DFT results

Formula	Space group	Case	Method	Remark	Result
HfTaSe<sub>4</sub>	P2/m	nanosheet, 3L	PBE+D3(BJ)	-	cleavage energy E<sub>cl</sub> 0.56 J m⁻²
ScGaO<sub>3</sub>	C2/m	-	MACE-MPA-0 (machine-learned potential)	-	Voigt–Reuss–Hill shear modulus 68.01 GPa; VRH Young's modulus 177.0 GPa; ν<sub>H</sub> 0.301; longitudinal acoustic velocity (polycrystalline average) 7.329 km s⁻¹; polycrystalline transverse sound velocity 3.908 km s⁻¹; elastic Debye temperature θ<sub>D</sub> 565.7 K
HgZn<sub>2</sub>SeTe<sub>2</sub>	P3m1	-	PET-MAD-S 1.6 (machine-learned potential)	-	cell volume per atom 28.8 Å³ per atom
(11-20)-oriented LiCrSSe surface	R3m	t<sub>film</sub> = 5.4 Å	GGA-PBE	-	E<sub>vac</sub> − E<sub>F</sub> 4.55 eV
(001)-oriented tetragonal WSi<sub>2</sub> surface	I4/mmm	t<sub>film</sub> = 7.8 Å	r2SCAN+SOC	doubtful: it includes the strain energy of another functional's geometry	γ<sub>surf</sub> 2.62 J m⁻²
LaYAl<sub>2</sub>O<sub>6</sub>	R32	neutral La<sub>Y</sub>, 40-atom simulation cell, with respect to the elemental phases	DFT-LDA	doubtful: it includes the strain energy of another functional's geometry	E<sub>f</sub> 0.07 eV
LiInO2	I41/amd	-	GGA-PBEsol	-	cell volume per atom 10.8 Å³ per atom
(001)-oriented InGaBi<sub>2</sub> surface	P-4m2	t<sub>film</sub> = 14.3 Å	PBE+D3(BJ)	doubtful: it includes the strain energy of another functional's geometry	γ<sub>surf</sub> 0.47 J m⁻²
Al<sub>2</sub>NP	R3m	neutral V<sub>P</sub>, supercell of 28 atoms	DFT-LDA	-	mean outward displacement of first-shell atoms from the defect site -0.229 Å; maximum displacement of a host atom from its unrelaxed position 0.362 Å
Ta<sub>2</sub>O<sub>5</sub>	-	thin (010)-oriented layer, roughly 13 Å in thickness, outermost O sites occupied by Se	GGA-PBE	-	mean NN distance 2.113 Å; geometric thickness (center to center of the outermost atoms) 13.81 Å; shortest interatomic distance between a substituted site and the remainder of the film 2.576 Å
CdZn3O4	P3m1	(11-20) surface, 8.2 Å film	MACE-MPA-0 (machine-learned potential)	-	γ<sub>surf</sub> 0.71 J m⁻²
α-SnO	P4/nmm	N<sub>O</sub>, substitution level 1/16	r2SCAN+D3(BJ)	-	substitution energy 3.29 eV